Q: What does ωB97M-V/SMD//B3LYP-D4 give for water-induced Cd–Te bond scission in aqueous Cd(OH)(H2O)2-TeH (a molecular model of CdTe) (3 further explicit waters, in pure water, hydrolysis) (remark: this method missed its lab check; a structure keeps a stray imaginary mode; includes the metal's uptake of water; the metal may hold too few waters)?
A: The relative Gibbs energy of the pre-reactive complex (25 °C, separated reactants as zero) is -4.1 kJ/mol, the free energy change from the separate reactants to the Cd-Te bond-breaking transition state at 25 °C is 54.2 kJ/mol and the product-complex free energy at 25 °C, referenced to the free reactants is 44.4 kJ/mol.

Q: What does r2SCAN-D4/SMD//B3LYP-D4 give for the aqueous cleavage of the Si-N bond of SiCl(OH)2-NHSiH3 (a cluster model of nitride with leftover Cl) by water (helped by NH3) (3 further explicit waters, etchant at 1 mol/L, associative path) (remark: this method missed its lab check)?
A: The relative Gibbs energy of the pre-reactive complex (25 °C, separated reactants as zero) is 1.0 kJ/mol, the Gibbs free energy of the first transition state (Si-O bond formation and 2 H transfers) relative to the separated reactants at 25 °C is 37.6 kJ/mol, the free energy of intermediate 1 (adduct) at 25 °C with respect to the separated reactants is 2.6 kJ/mol, the free energy of the hydrogen-transfer transition state TS2 with respect to the isolated reactants at 25 °C is 45.8 kJ/mol, the second-intermediate free energy referenced to the free reactants (adduct, 25 °C) is -11.3 kJ/mol and the ΔG(TS3, Si–N cleavage + H transfer) vs. separated reactants at 25 °C is 7.5 kJ/mol.

Q: What does PBE0-D3(BJ)/SMD//B3LYP-D4 give for H2O2/HF-mediated oxidation of the Ge-Ge bond of Ge(GeH3)3-GeH3 (cluster model for Ge) in water (3 further explicit waters, etchant at 1 mol/L, its parts already together, one-step oxidation) (remark: this method missed its lab check)?
A: The relative Gibbs energy of the pre-reactive complex (25 °C, separated reactants as zero) is 20.6 kJ/mol, the TS free energy vs. isolated reactants (2 new Ge-O bonds, Ge-Ge and O-O cleaved, H transfer) at 25 °C is 141.7 kJ/mol and the product-complex free energy at 25 °C, referenced to the free reactants is -313.0 kJ/mol.

Q: What does ωB97M-V/C-PCM//B3LYP-D4 give for Hf–O bond cleavage in the hafnium silicate cluster model Hf(OSiH3)2(OH)–OSiH3 by aqueous H2O2 with the reagent's O–O bond left intact (3 further explicit waters, etchant at 1 mol/L, a path on which the metal first binds the new group) (remark: this method missed its lab check; includes the metal's uptake of water; the metal may hold too few waters; forms with a further bridge, which can be much lower, were left out)?
A: The relative Gibbs energy of the pre-reactive complex (25 °C, separated reactants as zero) is -66.3 kJ/mol, the G_rel of the Hf–O bond-forming, H-transfer transition state TS1 (25 °C, zero at separated reactants) is -16.9 kJ/mol, the free-energy difference at 25 °C (first intermediate, with the bond intact and a non-water entering group attached to the metal, minus separated reactants) is -63.4 kJ/mol, the free energy of the second transition state (2 hydrogen transfers) with respect to the isolated reactants at 25 °C is -26.6 kJ/mol, the Gibbs free energy change at 25 °C from the separated reactants to the second intermediate, with the bond intact and a new non-water ligand on the metal center is -27.5 kJ/mol and the free energy of the third transition state (Hf-O bond breaking) with respect to the isolated reactants at 25 °C is 2.0 kJ/mol.

Task: estimate the LC-ωPBE-D3(BJ)/SMD//B3LYP-D4 result for the aqueous cleavage of the Si-O bond of Si(NH2)2(OH)-OSiH3 (a cluster model of silicon oxynitride) by water (helped by NH3) (3 further explicit waters, etchant at 1 mol/L, associative path) (remark: this method missed its lab check).
Answer: relative Gibbs energy of the pre-reactive complex (25 °C, separated reactants as zero) 22.5 kJ/mol, G_rel of the Si–O bond-forming, H-transfer transition state TS1 (25 °C, zero at separated reactants) 48.8 kJ/mol, free energy of intermediate 1 (adduct) at 25 °C with respect to the separated reactants 8.9 kJ/mol, free energy of the hydrogen-transfer transition state TS2 with respect to the isolated reactants at 25 °C 23.2 kJ/mol, second-intermediate free energy referenced to the free reactants (adduct, 25 °C) -19.1 kJ/mol and relative free energy of TS3 (2 H transfers, 25 °C, isolated reactants = 0) 24.2 kJ/mol

Task: estimate the LC-ωPBE-D3(BJ)/SMD//B3LYP-D4 result for the aqueous cleavage of the Si-O bond of Si(OH)-O at a bridgehead of the cage Si(OSiH2O)3SiH (a cluster model of SiO2) by water (helped by H3PO4) (3 further explicit waters, etchant at 1 mol/L, associative path) (remark: this method missed its lab check).
Answer: relative Gibbs energy of the pre-reactive complex (25 °C, separated reactants as zero) 22.4 kJ/mol, G_rel of the Si–O bond-forming, H-transfer transition state TS1 (25 °C, zero at separated reactants) 80.8 kJ/mol, ΔG of the adduct intermediate with respect to the separate reactants at 25 °C 83.2 kJ/mol, free-energy change from the separated reactants to the second transition state (Si–O bond scission accompanied by hydrogen transfer) at 25 °C 83.0 kJ/mol and product-complex free energy at 25 °C, referenced to the free reactants 25.5 kJ/mol

Task: estimate the PBE0-D3(BJ)/SMD//B3LYP-D4 result for the breaking of the Ge-O bond in a cluster model of GeO2, Ge(OGeH3)(OH)2-OGeH3, on reaction with HF2⁻ in the aqueous phase (3 further explicit waters, etchant at 1 mol/L, associative path) (remark: this method missed its lab check).
Answer: relative Gibbs energy of the pre-reactive complex (25 °C, separated reactants as zero) 13.4 kJ/mol, free energy of the Ge–F bond-forming transition state TS1 relative to the isolated reactants at 25 °C 36.3 kJ/mol, free energy of intermediate 1 (adduct) at 25 °C with respect to the separated reactants 17.1 kJ/mol, free energy of the hydrogen-transfer transition state TS2 with respect to the isolated reactants at 25 °C 28.1 kJ/mol, second-intermediate free energy referenced to the free reactants (adduct, 25 °C) 21.7 kJ/mol and free energy of the third transition state (Ge-O bond breaking) with respect to the isolated reactants at 25 °C 33.6 kJ/mol

Task: estimate the LC-ωPBE-D3(BJ)/SMD//B3LYP-D4 result for the aqueous Si-O bond cleavage by HF in the silylated oxide or low-k film cluster model Si(CH2CH2CF3)(CH3)2-OSiH3 (3 further explicit waters, etchant at 1 mol/L, associative path) (remark: this method missed its lab check).
Answer: relative Gibbs energy of the pre-reactive complex (25 °C, separated reactants as zero) 29.6 kJ/mol, ΔG of the adduct intermediate with respect to the separate reactants at 25 °C 111.5 kJ/mol and product-complex free energy at 25 °C, referenced to the free reactants 27.4 kJ/mol

Task: estimate the PBE0-D3(BJ)/SMD//B3LYP-D4 result for Ta–O bond cleavage in TaO(OH)2-OTaO(OH)2 (a cluster model of Ta2O5) by HF in aqueous solution (1 further explicit water, etchant at 1 mol/L, a path on which the metal first binds the new group) (remark: this method missed its lab check; includes the metal's uptake of water; the metal may hold too few waters; forms with a further bridge, which can be much lower, were left out).
Answer: relative Gibbs energy of the pre-reactive complex (25 °C, separated reactants as zero) -9.4 kJ/mol, G_rel of the Ta–F bond-forming, H-transfer transition state TS1 (25 °C, zero at separated reactants) 6.9 kJ/mol, Gibbs energy with respect to the infinitely separated reactants of the intermediate with the bond intact and a new group other than water coordinated to the metal at 25 °C -58.6 kJ/mol, Gibbs free energy of TS2 (Ta–O bond cleavage) relative to the separated reactants at 25 °C -5.8 kJ/mol and product-complex free energy at 25 °C, referenced to the free reactants -13.6 kJ/mol

Task: estimate the PBE0-D3(BJ)/SMD//B3LYP-D4 result for the breaking of the Si-O bond in a cluster model of SiO2, SiF3-OSi(OH)3, on reaction with OH⁻ in the aqueous phase (no further explicit waters, etchant at 1 mol/L, associative path) (remark: this method missed its lab check; with so few waters the separated reactants lie too high, so the etchant seems too reactive).
Answer: relative Gibbs energy of the pre-reactive complex (25 °C, separated reactants as zero) -66.2 kJ/mol, G_rel of the Si–O bond-forming, H-transfer transition state TS1 (25 °C, zero at separated reactants) -57.8 kJ/mol, ΔG of the adduct intermediate with respect to the separate reactants at 25 °C -132.2 kJ/mol, free-energy change from the separated reactants to the second transition state (Si–O bond scission accompanied by hydrogen transfer) at 25 °C -47.7 kJ/mol and product-complex free energy at 25 °C, referenced to the free reactants -97.1 kJ/mol

Q: What does ωB97M-V/SMD//B3LYP-D4 give for Hf-N bond breaking by aqueous H3PO4 etchant on surface-oxidized Hf nitride (surface cluster model Hf(OH)3-NHHf(OH)3) (3 further explicit waters, etchant at 1 mol/L, a path on which the metal first binds the new group) (remark: this method missed its lab check; includes the metal's uptake of water; the metal may hold too few waters; forms with a further bridge, which can be much lower, were left out)?
A: The relative Gibbs energy of the pre-reactive complex (25 °C, separated reactants as zero) is -178.8 kJ/mol, the free energy of the Hf–O bond-forming transition state TS1 relative to the isolated reactants at 25 °C is -158.7 kJ/mol, the free-energy difference at 25 °C (first intermediate, with the bond intact and a non-water entering group attached to the metal, minus separated reactants) is -211.6 kJ/mol, the relative free energy of TS2 at 25 °C (Hf-O bond formation, separated reactants taken as zero) is -194.0 kJ/mol and the Gibbs free energy change at 25 °C from the separated reactants to the second intermediate, with the bond intact and a new non-water ligand on the metal center is -232.3 kJ/mol.

Task: estimate the LC-ωPBE-D3(BJ)/SMD//B3LYP-D4 result for the aqueous cleavage of the Si-C bond of Si(OH)F2-CH3 (a cluster model of a low-k organosilicate) by H3PO4 (3 further explicit waters, etchant at 1 mol/L, associative path) (remark: this method missed its lab check).
Answer: relative Gibbs energy of the pre-reactive complex (25 °C, separated reactants as zero) 20.2 kJ/mol, free energy of the Si–O bond-forming transition state TS1 relative to the isolated reactants at 25 °C 48.1 kJ/mol, ΔG of the adduct intermediate with respect to the separate reactants at 25 °C 39.6 kJ/mol, free energy of the second transition state (Si–C bond breaking, 2 hydrogen transfers) with respect to the isolated reactants at 25 °C 164.3 kJ/mol and product-complex free energy at 25 °C, referenced to the free reactants -43.9 kJ/mol

Q: What does ωB97M-V/SMD//B3LYP-D4 give for the aqueous SiF3-OSi(OH)3 + H3PO4 + H3O⁺ reaction (Si–O cleavage, SiO2 cluster model) (3 further explicit waters, etchant at 1 mol/L, its parts already together, associative path) (remark: this method missed its lab check)?
A: The relative Gibbs energy of the pre-reactive complex (25 °C, separated reactants as zero) is 29.7 kJ/mol, the free energy of intermediate 1 (adduct) at 25 °C with respect to the separated reactants is 26.3 kJ/mol, the relative free energy of TS2 at 25 °C (Si-O bond formation, separated reactants taken as zero) is 43.9 kJ/mol, the ΔG(INT3, adduct) vs. separated reactants at 25 °C is 48.8 kJ/mol and the ΔG_TS4 relative to the sum of the isolated reactants (Si-O scission, T = 25 °C) is 58.5 kJ/mol.

Q: What does PBE0-D3(BJ)/SMD//B3LYP-D4 give for H2O2 cleavage of the Ga-N bond in Ga(OH)F(H2O)-NHGa(OH)2(H2O), a cluster model of GaN, in aqueous solution, with the O-O bond of H2O2 left intact (3 further explicit waters, etchant at 1 mol/L, a path on which the metal first binds the new group) (remark: this method missed its lab check; includes the metal's uptake of water; the metal may hold too few waters; forms with a further bridge, which can be much lower, were left out)?
A: The relative Gibbs energy of the pre-reactive complex (25 °C, separated reactants as zero) is -4.6 kJ/mol, the G_rel of the Ga–O bond-forming, H-transfer transition state TS1 (25 °C, zero at separated reactants) is 36.8 kJ/mol, the Gibbs energy with respect to the infinitely separated reactants of the intermediate with the bond intact and a new group other than water coordinated to the metal at 25 °C is -3.9 kJ/mol, the Gibbs free energy of TS2 (Ga–N bond cleavage) relative to the separated reactants at 25 °C is 70.4 kJ/mol and the product-complex free energy at 25 °C, referenced to the free reactants is -12.9 kJ/mol.

Task: estimate the r2SCAN-D4/SMD//B3LYP-D4 result for the aqueous Ge(OH)3-SiH3 + HF + H3O⁺ reaction (Ge–Si cleavage, SiGe cluster model) (3 further explicit waters, etchant at 1 mol/L, its parts already together, associative path) (remark: this method missed its lab check).
Answer: relative Gibbs energy of the pre-reactive complex (25 °C, separated reactants as zero) 8.9 kJ/mol, Gibbs free energy of the first transition state (Ge-F bond formation and 2 H transfers) relative to the separated reactants at 25 °C 31.4 kJ/mol, ΔG of the adduct intermediate with respect to the separate reactants at 25 °C 9.4 kJ/mol, ΔG(TS2, Ge–Si cleavage + 3 H transfers) vs. separated reactants at 25 °C 186.0 kJ/mol and product-complex free energy at 25 °C, referenced to the free reactants 4.8 kJ/mol

Q: What does r2SCAN-D4/SMD//B3LYP-D4 give for Si–N bond cleavage in the silicon oxynitride cluster model Si(OSiH3)(NH2)2-NHSiH3 by H3PO4 together with H3O⁺ in aqueous solution (3 further explicit waters, etchant at 1 mol/L, its parts already together, associative path) (remark: this method missed its lab check)?
A: The relative Gibbs energy of the pre-reactive complex (25 °C, separated reactants as zero) is -15.6 kJ/mol, the free energy of the Si–O bond-forming transition state TS1 relative to the isolated reactants at 25 °C is -9.3 kJ/mol, the free energy of intermediate 1 (adduct) at 25 °C with respect to the separated reactants is -74.2 kJ/mol, the relative free energy of TS2 at 25 °C (Si-O bond formation, separated reactants taken as zero) is -36.5 kJ/mol, the second-intermediate free energy referenced to the free reactants (adduct, 25 °C) is -63.5 kJ/mol and the Gibbs free energy change at 25 °C from the isolated reactants to the third transition state (transfer of hydrogen) is -65.6 kJ/mol.

Task: estimate the ωB97M-V/SMD//B3LYP-D4 result for the aqueous oxidation of the Si-Si bond of Si(SiH3)(OH)2-SiH3 (a cluster model of silicon) by HO2⁻ (2 further explicit waters, etchant at 1 mol/L, multistep oxidation) (remark: this method missed its lab check).
Answer: relative Gibbs energy of the pre-reactive complex (25 °C, separated reactants as zero) -3.5 kJ/mol, free energy of the Si–O bond-forming transition state TS1 relative to the isolated reactants at 25 °C 14.4 kJ/mol, ΔG of the adduct intermediate with respect to the separate reactants at 25 °C -0.9 kJ/mol, Gibbs free energy change from the separate reactants to transition state 2 (Si–O bond formation, Si–Si and O–O bond rupture, H transfer) at 25 °C 12.1 kJ/mol and product-complex free energy at 25 °C, referenced to the free reactants -553.5 kJ/mol

Q: What does PBE0-D3(BJ)/SMD//B3LYP-D4 give for the In(OH)2(H2O)-OSn(OH)3 cluster (model of an In-, Ga-, Zn- or Sn-based oxide such as IGZO or ITO) undergoing In-O bond cleavage by H3PO4 in aqueous solution (3 further explicit waters, etchant at 1 mol/L, a path on which the metal first binds the new group) (remark: this method missed its lab check; includes the metal's uptake of water; the metal may hold too few waters; forms with a further bridge, which can be much lower, were left out)?
A: The relative Gibbs energy of the pre-reactive complex (25 °C, separated reactants as zero) is -101.8 kJ/mol, the free energy of the In–O bond-forming transition state TS1 relative to the isolated reactants at 25 °C is -94.1 kJ/mol and the product-complex free energy at 25 °C, referenced to the free reactants is -99.4 kJ/mol.

Task: estimate the DLPNO-CCSD(T)/CBS//B3LYP-D4 plus ωB97M-V/SMD solvation result for hydrolysis by water of the Si-Si bond of SiH3-SiH3 in aqueous solution (cluster model of silicon) (4 further explicit waters, in pure water, associative path) (remark: this method missed its lab check).
Answer: relative Gibbs energy of the pre-reactive complex (25 °C, separated reactants as zero) 25.5 kJ/mol, free energy of intermediate 1 (adduct) at 25 °C with respect to the separated reactants 132.0 kJ/mol, G_rel of the second TS (Si–Si bond rupture, 25 °C, zero at the isolated reactants) 143.1 kJ/mol, relative Gibbs energy ΔG of INT2 (bond cleaved, incoming group bound to the central atom, 25 °C, separated reactants as zero) 122.6 kJ/mol, relative free energy of TS3 (2 H transfers, 25 °C, isolated reactants = 0) 123.3 kJ/mol and product-complex free energy at 25 °C, referenced to the free reactants -47.6 kJ/mol

Task: estimate the LC-ωPBE-D3(BJ)/SMD//B3LYP-D4 result for the breaking of the Ta-O bond in a cluster model of Ta2O5, TaO(OH)2-OTaO(OH)2, on reaction with HF2⁻ in the aqueous phase (no further explicit waters, etchant at 1 mol/L, a path on which the metal first binds the new group) (remark: this method missed its lab check; includes the metal's uptake of water; the metal may hold too few waters; with so few waters the separated reactants lie too high, so the etchant seems too reactive; forms with a further bridge, which can be much lower, were left out).
Answer: relative Gibbs energy of the pre-reactive complex (25 °C, separated reactants as zero) 4.8 kJ/mol, G_rel of the Ta–F bond-forming, H-transfer transition state TS1 (25 °C, zero at separated reactants) 16.1 kJ/mol, free-energy difference at 25 °C (first intermediate, with the bond intact and a non-water entering group attached to the metal, minus separated reactants) -46.5 kJ/mol, Gibbs free energy change at 25 °C from the separated reactants to the second intermediate, with the bond intact and a new non-water ligand on the metal center -105.8 kJ/mol and product-complex free energy at 25 °C, referenced to the free reactants -57.0 kJ/mol

Task: estimate the r2SCAN-D4/SMD//B3LYP-D4 result for the aqueous cleavage of the In-O bond of [In(OH)3-OSi(OH)3]⁻ (a cluster model of a silicate of In) by HCl (3 further explicit waters, etchant at 1 mol/L, its parts already together, a path on which the metal first binds the new group) (remark: this method missed its lab check; includes the metal's uptake of water; the metal may hold too few waters; forms with a further bridge, which can be much lower, were left out).
Answer: relative Gibbs energy of the pre-reactive complex (25 °C, separated reactants as zero) -64.1 kJ/mol and free energy of the second transition state (2 hydrogen transfers) with respect to the isolated reactants at 25 °C -65.0 kJ/mol

Task: estimate the LC-ωPBE-D3(BJ)/SMD//B3LYP-D4 result for HF-induced cleavage of the Si-C bond of Si(OH)3-CF3 in water (cluster model of an as-deposited or plasma-treated low-k film) (3 further explicit waters, etchant at 1 mol/L, associative path) (remark: this method missed its lab check).
Answer: relative Gibbs energy of the pre-reactive complex (25 °C, separated reactants as zero) 16.6 kJ/mol, Gibbs free energy of the first transition state (Si-F bond formation and 2 H transfers) relative to the separated reactants at 25 °C 32.8 kJ/mol, ΔG of the adduct intermediate with respect to the separate reactants at 25 °C 4.2 kJ/mol, free energy of the second transition state (Si–C bond breaking, 3 hydrogen transfers) with respect to the isolated reactants at 25 °C 91.8 kJ/mol and product-complex free energy at 25 °C, referenced to the free reactants -121.3 kJ/mol

Q: What does LC-ωPBE-D3(BJ)/SMD//B3LYP-D4 give for the breaking of the Mo-O bond in a cluster model of MoO3, MoO2(OH)-OMoO2OH, on reaction with OH⁻ in the aqueous phase (2 further explicit waters, etchant at 1 mol/L, hydrolysis) (remark: this method missed its lab check; includes the metal's uptake of water; the metal may hold too few waters; forms with a further bridge, which can be much lower, were left out)?
A: The relative Gibbs energy of the pre-reactive complex (25 °C, separated reactants as zero) is -98.3 kJ/mol, the free energy change from the separate reactants to the Mo-O bond-breaking transition state at 25 °C is -69.6 kJ/mol and the product-complex free energy at 25 °C, referenced to the free reactants is -83.2 kJ/mol.

Task: estimate the ωB97M-V/SMD//B3LYP-D4 result for Ge–O bond cleavage in Ge(OGeH3)(OH)2-OGeH3 (a cluster model of GeO2) by H3PO4 in aqueous solution (3 further explicit waters, etchant at 1 mol/L, associative path) (remark: this method missed its lab check).
Answer: relative Gibbs energy of the pre-reactive complex (25 °C, separated reactants as zero) 6.1 kJ/mol, free energy of intermediate 1 (adduct) at 25 °C with respect to the separated reactants 25.0 kJ/mol, second-intermediate free energy referenced to the free reactants (adduct, 25 °C) 15.8 kJ/mol, Gibbs free energy of TS2 (Ge–O bond cleavage) relative to the separated reactants at 25 °C 30.1 kJ/mol and product-complex free energy at 25 °C, referenced to the free reactants 11.2 kJ/mol

Task: estimate the ωB97M-V/C-PCM//B3LYP-D4 result for the aqueous Si-N bond-breaking etch reaction between two HF molecules and the Si(NH2)2(OH)-N(SiH3)2 cluster model of SiN_x (3 further explicit waters, etchant at 1 mol/L, its parts already together, associative path) (remark: this method missed its lab check).
Answer: relative Gibbs energy of the pre-reactive complex (25 °C, separated reactants as zero) -1.7 kJ/mol, G_rel of the Si–F bond-forming, H-transfer transition state TS1 (25 °C, zero at separated reactants) 16.9 kJ/mol, free energy of intermediate 1 (adduct) at 25 °C with respect to the separated reactants -27.2 kJ/mol, free energy of the second transition state (2 hydrogen transfers) with respect to the isolated reactants at 25 °C -9.8 kJ/mol, second-intermediate free energy referenced to the free reactants (adduct, 25 °C) -59.7 kJ/mol and G_rel of the 3rd TS (Si-F bond-forming step, T = 25 °C, zero at separated reactants) -37.1 kJ/mol

Task: estimate the ωB97M-V/SMD//B3LYP-D4 result for the cleavage by two HF of the Si–O bond of Si(NH2)2(OH)–OSiH3, a silicon oxynitride cluster, in aqueous medium (3 further explicit waters, etchant at 1 mol/L, its parts already together, associative path) (remark: this method missed its lab check).
Answer: relative Gibbs energy of the pre-reactive complex (25 °C, separated reactants as zero) -10.3 kJ/mol, G_rel of the Si–F bond-forming, H-transfer transition state TS1 (25 °C, zero at separated reactants) 11.6 kJ/mol, free energy of intermediate 1 (adduct) at 25 °C with respect to the separated reactants -46.2 kJ/mol, free energy of the second transition state (2 hydrogen transfers) with respect to the isolated reactants at 25 °C -32.4 kJ/mol, second-intermediate free energy referenced to the free reactants (adduct, 25 °C) -73.9 kJ/mol and ΔG(TS3) vs. separated reactants (Si–O formation, H transfer, 25 °C) -31.3 kJ/mol

Q: What does DLPNO-CCSD(T)/CBS//B3LYP-D4 plus ωB97M-V/SMD solvation give for the aqueous cleavage of the Si-C bond of Si(OH)3-CH3 (a cluster model of a low-k organosilicate) by F⁻ (no further explicit waters, etchant at 1 mol/L, associative path) (remark: this method missed its lab check; with so few waters the separated reactants lie too high, so the etchant seems too reactive)?
A: The relative Gibbs energy of the pre-reactive complex (25 °C, separated reactants as zero) is -34.9 kJ/mol, the free energy of the Si–F bond-forming transition state TS1 relative to the isolated reactants at 25 °C is -7.5 kJ/mol, the ΔG of the adduct intermediate with respect to the separate reactants at 25 °C is -29.8 kJ/mol, the relative free energy of TS2 at 25 °C (Si-C cleavage and H transfer, separated reactants taken as zero) is 75.0 kJ/mol and the product-complex free energy at 25 °C, referenced to the free reactants is -126.3 kJ/mol.

Q: What does r2SCAN-D4/SMD//B3LYP-D4 give for the wet chemical oxidation of the In-Sb bond in InSb (cluster model InCl2(H2O)-SbH2) by aqueous Br2 (3 further explicit waters, etchant at 1 mol/L, multistep oxidation) (remark: this method missed its lab check; includes the metal's uptake of water; the metal may hold too few waters)?
A: The relative Gibbs energy of the pre-reactive complex (25 °C, separated reactants as zero) is 12.9 kJ/mol, the Gibbs energy of the intermediate relative to the separated reactants (with the bond whole and no new group other than water on the metal after the oxidant has split, 25 °C) is -178.3 kJ/mol and the product-complex free energy at 25 °C, referenced to the free reactants is -221.9 kJ/mol.

Task: estimate the PBE0-D3(BJ)/SMD//B3LYP-D4 result for the aqueous cleavage of the Hf-O bond of Hf(OH)3-OHf(OH)3 (a cluster model of HfO2) by HF2⁻ (6 further explicit waters, etchant at 1 mol/L, a path on which the metal first binds the new group) (remark: this method missed its lab check; includes the metal's uptake of water; the metal may hold too few waters; forms with a further bridge, which can be much lower, were left out).
Answer: relative Gibbs energy of the pre-reactive complex (25 °C, separated reactants as zero) -104.3 kJ/mol, free energy of the Hf–F bond-forming transition state TS1 relative to the isolated reactants at 25 °C -66.4 kJ/mol, free-energy difference at 25 °C (first intermediate, with the bond intact and a non-water entering group attached to the metal, minus separated reactants) -124.1 kJ/mol, relative free energy of TS2 at 25 °C (Hf-F bond formation, separated reactants taken as zero) -96.9 kJ/mol, Gibbs free energy change at 25 °C from the separated reactants to the second intermediate, with the bond intact and a new non-water ligand on the metal center -158.3 kJ/mol and free energy of the third transition state (Hf-O bond breaking) with respect to the isolated reactants at 25 °C -99.7 kJ/mol

Task: estimate the r2SCAN-D4/SMD//B3LYP-D4 result for the aqueous cleavage of the Si-Si bond of SiF-Si at a corner of a ten-atom cage cut from silicon and capped with H, as on a (111) face (a cluster model of silicon) by water (helped by H3PO4) (3 further explicit waters, etchant at 1 mol/L, associative path) (remark: this method missed its lab check).
Answer: relative Gibbs energy of the pre-reactive complex (25 °C, separated reactants as zero) 27.2 kJ/mol, free energy of the Si–O bond-forming transition state TS1 relative to the isolated reactants at 25 °C 87.5 kJ/mol, ΔG of the adduct intermediate with respect to the separate reactants at 25 °C 72.0 kJ/mol, Gibbs free energy of TS2 (Si–Si cleavage with 2 H transfers) relative to the separated reactants at 25 °C 104.6 kJ/mol and product-complex free energy at 25 °C, referenced to the free reactants -47.7 kJ/mol

Q: What does r2SCAN-D4/SMD//B3LYP-D4 give for aqueous etching of the Si-Si bond of an edge SiH(OH)-Si on a ten-atom silicon cage capped with H (a cluster model of a (100) silicon face) by neutral HF with H3O⁺ (3 further explicit waters, etchant at 1 mol/L, its parts already together, associative path) (remark: this method missed its lab check)?
A: The relative Gibbs energy of the pre-reactive complex (25 °C, separated reactants as zero) is 21.0 kJ/mol, the G_rel of the Si–F bond-forming, H-transfer transition state TS1 (25 °C, zero at separated reactants) is 73.0 kJ/mol, the ΔG of the adduct intermediate with respect to the separate reactants at 25 °C is 67.9 kJ/mol, the Gibbs free energy of TS2 (Si–Si cleavage with 2 H transfers) relative to the separated reactants at 25 °C is 102.6 kJ/mol and the product-complex free energy at 25 °C, referenced to the free reactants is -60.1 kJ/mol.

Q: What does LC-ωPBE-D3(BJ)/SMD//B3LYP-D4 give for the aqueous oxidation of the Si-H bond of SiH(GeH3)2-H (a SiGe cluster model) by H2O2 with HF (3 further explicit waters, etchant at 1 mol/L, its parts already together, multistep oxidation) (remark: this method missed its lab check)?
A: The relative Gibbs energy of the pre-reactive complex (25 °C, separated reactants as zero) is 21.0 kJ/mol, the G_rel of the Si–O bond-forming, H-transfer transition state TS1 (25 °C, zero at separated reactants) is 145.0 kJ/mol, the ΔG of the adduct intermediate with respect to the separate reactants at 25 °C is 113.3 kJ/mol, the G(TS2) − G(separated reactants) at 25 °C (TS2: H–O formation, Si–H and O–O cleavage) is 164.5 kJ/mol and the product-complex free energy at 25 °C, referenced to the free reactants is -391.9 kJ/mol.